Calculated properties

WMo3S8 (space group P-6m2) (+0.75% uniaxial strain along [11-20]) was studied in PBE+D3(BJ) (remark: doubtful), where its CBM effective mass equals 0.60 m_e.